Calculated properties

We ran HLE17 on W substituting for Sn (site 2 of 2) in ordered Sn₀.₅Ge₀.₂₅Si₀.₂₅O₂ [Imm2] (1 in 8) and found that its net spin moment of the cell is 1.927 μB and its largest spin moment on one atom is 1.615 μB.

We ran MS2 on Nb substituting for Al in B20 PdAl (1 in 16) (remark: doubtful: it includes the strain energy of another functional's geometry) and found that its substitution energy is 1.87 eV.

We ran MS1 on the (11-20) surface of RbNaPb2As2 [P3m1] (6.4 Å film) and found that its ionization energy is 3.46 eV.

We ran r²SCAN on a neutral Sc-on-Y antisite defect (site 1 of 3) in Y₃Sc₄InN₈ [Cm] (32-atom cell, from the pure elements) and found that its formation energy is -0.45 eV.

When the (112̄0) face of Co₂Ag₃Cu [P3m1] (4.0 Å film) is calculated with SevenNet-0 (machine-learned potential), the surface energy is 1.29 J/m².

We ran r²SCAN on Si substituting for Al in Sc2VAlO6 [R3] (1 in 4) and found that its net spin moment of the cell is 9 μB and its largest spin moment on one atom is 1.765 μB.

When Re substituting for vanadium in B2 VRu [Pm3̄m] (1 in 16) is calculated with r²SCAN, the density of states within about 0.4 eV of the Fermi level is 1.201 states/eV per atom.

When Cl substituting for B in HfFe₅B₂ [Immm] (12.5% Cl) is calculated with GGA-PBEsol, the density of states within about 0.4 eV of the Fermi level is 0.792 states/eV per atom, the spin polarisation near the Fermi level is -31.99 %, the net spin moment of the cell is 33.77 μB and the largest spin moment on one atom is 1.863 μB.